Calculated properties

We ran scalar-relativistic PBE0 on the P–Cs pair (neutral atoms, isolated) (pair energy minus the sum of the isolated-atom energies, lowest state found) (remark: not checked against measurements) and found that its interatomic potential at 0.25 Å is 8600.6 eV, its interatomic potential at 0.3 Å is 5732.0 eV, its interatomic potential at 0.35 Å is 3898.4 eV, its interatomic potential at 0.4 Å is 2731.3 eV, its interatomic potential at 0.45 Å is 1983.8 eV and its interatomic potential at 0.5 Å is 1489.1 eV.

We ran ωB97X-D3(BJ) on the transition state of the gas-phase ligand exchange Ir(MeCp)(cod) + Al(CH3)3 → Ir(CH3)(cod) + Al(MeCp)(CH3)2 (singlet path; cod: 1,5-cyclooctadiene) and found that its modulus of the imaginary frequency ω‡ is 61 cm⁻¹, its r(Ir–Al) for the extra bond linking the two reactants is 2.37 Å, its Ir–Al Mayer BO (additional inter-reactant bond) is 0.65 and its Hirshfeld charge of the first reactant fragment is 0.08 e.

We ran PBE0-D3(BJ) on r2SCAN+rVV10 geometries on the reaction Si-CH3 + HBr → Si-Br + CH4 of one molecule with one Si-CH3 bond in Si₃₆N₂₂C₂₈H₅₄ model of a-SiCN:H at 39 at% H (attack on Si bonded to 1 N and 3 C, cleaving one 1.87 Å bond to C that carries 3 H and 1 Si, at 111°, 111° and 112° to that bond, site chosen for low TS energy) (remark: the same calculation in r2SCAN+rVV10 missed its lab check on reaction energies; the glass is a bond-switching model) and found that its ΔE_rxn (vs. free molecule + empty glass, by-product removed to the gas phase, negative = favourable) is -1.36 eV.

We ran r2SCAN on r2SCAN+rVV10 geometries on a Cl atom (in ClMoO2; bonded to Mo) of the adsorbed product of the step MoO2Cl2 → MoO2Cl* + Cl* on bare Al(111) (coverage 0.91 per nm²) (remark: not fully relaxed in its magnetic state; the product may have lower forms) and found that its Bader charge on Cl in the ground state is -0.56 e, its Bader charge on core-ionised Cl, counting the hole's positive charge is 0.01 e and its number of electrons gained by the adsorbate on core-hole formation from Bader analysis, which overestimates the charge transfer is 0.70.

When rutile-structured TiO₂ with Ti-site co-substitution of 1 Bi and 1 Ta per 8-f.u. supercell (lowest in energy of the arrangements tried, relaxed to σij = 0, Cm space group) is calculated with PBEsol (remark: not checked against measurements), the frequency of the lowest optical mode at Γ in the 24-atom cell without LO-TO splitting is 50 cm⁻¹ and the Gamma-point frequency of the top optical branch (24-atom cell, nonanalytic term omitted) is 811 cm⁻¹.

When Ga in place of one Si atom in the top plane of the Si-terminated hexagonal MoSi2(10-11) surface is calculated with RPBE on rescaled rev-vdW-DF2 geometries (remark: the same calculation in rev-vdW-DF2 missed its lab check on pure metals), the substitution energy E_sub with GaH₃ gas minus 3/2 H₂ as the Ga reservoir and solid Si as the Si reservoir is -1.13 eV and the segregation energy relative to the equivalent site 4.5 Å below the surface (negative if this site is favored) is -0.55 eV.

When the removal of one surface atom as Cu(g) on clean Cu(110) surface after uptake of 11.2 F atoms/nm² (0.72 nm² surface cell) is calculated with rev-vdW-DF2//r2SCAN+rVV10 (remark: not checked against measurements; a rebuilt layer, which a real surface needn't reach; an upper bound), the ΔE_removal at the most favorable site found, with any ligands drawn from the surface is 3.62 eV.

When one CO molecule in carbon-doped oxide (SiCOH) with one CH3 for every three Si (amorphous Si₃₀C₁₀O₅₅H₃₀ model) (bottleneck aperture in one simulation box, ringed by 12 Si and 12 O atoms, centered 1.68 Å from the closest atom of the empty glass, 2.33 Å O-to-H closest contact) is calculated with PBE0-D3(BJ) on r2SCAN+rVV10 geometries (remark: not checked against measurements; the glass is a bond-switching model), the bottleneck energy of the easiest permeation path through the glass, relative to the permeant in vacuum is 0.34 eV and the diffusion energy barrier ΔE_diff (top of the easiest pathway through the glass, with the lowest-energy site as zero) is 0.59 eV.

When tetrakis(ethylmethylamido)hafnium adsorbed on Co native oxide surface model: wurtzite CoO(0001), 5.7 OH/nm², all bridging (1.40 nm² supercell) is calculated with transition-state theory on optB88-vdW//r2SCAN+rVV10 (remark: not checked against measurements; includes a rearrangement of the surface; this method nearly closes the oxide's gap), the Arrhenius activation energy for molecular desorption (250 °C) is 2.15 eV, the log10 of the molecular desorption rate constant in s⁻¹ at 150 °C is -1.7, the log10 of the molecular desorption rate constant in s⁻¹ at 250 °C is 3.2, the log10 of the molecular desorption rate constant in s⁻¹ at 350 °C is 6.5 and the log10 of the molecular desorption rate constant in s⁻¹ at 450 °C is 8.9.

We ran ωB97M-V//r2SCAN+rVV10 on N₂O on Si₀.₅Ge₀.₅(100) whose Si–Ge dimers carry OH on Si and H on Ge, alternating sides along the row (coverage 0.82 per nm², reacted: split into N2 (unbound) and O (on Si), 1 N-O bond opened) (remark: not checked against measurements; one random arrangement of the alloy; other products may be lower) and found that its reactive adsorption energy relative to the gas-phase molecule (negative = exothermic) is -5.21 eV.

We ran LAK on r2SCAN geometries on a Ga atom (bonded to 4 O; 3.62 Å from the defect) at an O vacancy (charge +2; the missing O was bonded to 1 Ga and 2 Zn; nearest metals Ga at 2.0 Å, Zn at 2.1 Å, Zn at 2.7 Å, Ga at 3.1 Å and Ga at 3.1 Å) in amorphous InGaZnO4 (cooled at 3 K/ps) (remark: such values missed their lab check; a learned potential made the glass; the structure isn't a minimum in HSE06; includes a lasting rearrangement of the glass) and found that its C_Q(⁷¹Ga) is -21.8 MHz.

When hexagonal tantalum diboride is calculated with RPBE + Boltzmann transport with electron-phonon scattering (remark: the same calculation in r2SCAN missed its lab check on Hall coefficients for a constant mean free path), the 295 K ordinary Hall coeff. (low field, B along a, − for electrons, + for holes) is -1.07 ×10⁻¹⁰ m³/C, the RH (ordinary, B → 0, B ∥ c, T = 295 K, negative if electron-like) is -1.10 ×10⁻¹⁰ m³/C, the ordinary RH at 295 K (low-field limit, directional average, negative if electron-like) is -1.08 ×10⁻¹⁰ m³/C and the phonon-limited Hall mobility at 295 K from direction-averaged transport coefficients is 9.2 cm²/Vs.

When the elementary step SiCl(ads) + H(ads) → HCl(ads) + Si(ads) on Ir(111) is calculated with rev-vdW-DF2 (remark: not checked against measurements), the reaction energy at infinite separation of the adsorbed species is 1.68 eV.

When hydrogen in an interstitial position (Hᵢ) in sapphire (aluminum(III) oxide) (charge 0, spin 1/2, about S6 symmetry, nucleus: H with 2 Al at 1.93 Å and 6 O at 2.03 Å, part of the defect and with the most spin) is calculated with HSE06 (remark: this charge is never the stable one), the ¹H A-tensor principal component of least magnitude is 1412 MHz, the ¹H A-tensor principal component of second-largest magnitude is 1412 MHz and the ¹H HFC Azz (principal value of largest magnitude) is 1436 MHz.

When the reaction B-C + H2O → B-OH + H-C of one molecule with one B-C bond in amorphous SiBCN with 8% H (modelled as Si28B24N54C8H10) (at one 1.61 Å bond picked as typical, with the attacked B bonded to 2 N and 1 C, and the leaving C to 1 B and 3 Si at angles of 102°, 110° and 132° to the bond) is calculated with transition-state theory on r2SCAN+rVV10 (remark: not checked against measurements; the glass is a bond-switching model; other bonds change too; this glass's gap and easiest reactions may be those of defects; may be several orders of magnitude too high; a higher saddle may lie on the way; no tunnelling or back reaction), the log10 of the first-order rate constant in s⁻¹ at 25 °C for a molecule adjacent to the bond is -13.5 and the log10 per-bond rate (s⁻¹, equilibrated with 1 bar of gas, 25 °C) is -13.5.

We ran r2SCAN ΔSCF on r2SCAN+rVV10 geometries on an N atom (bonded to 2 C and Al; one of 3 alike) of gaseous tris(dimethylamido)aluminium (Al(NMe2)3) (isolated molecule) (remark: its lab check passed, but lacked some of these elements) and found that its N 1s ionization potential (IP, relative to vacuum, aligned to one experimental line) is 403.43 eV, its ΔEB(N 1s) relative to N bound to 3 H in NH₃(g) is -2.09 eV, its initial-state component of the N 1s binding energy shift with respect to N coordinated by 3 H atoms in gaseous NH₃ is -0.27 eV and its final-state relaxation contribution to the N 1s chemical shift from nitrogen bonded to 3 hydrogen atoms in the free NH₃ molecule is -1.82 eV.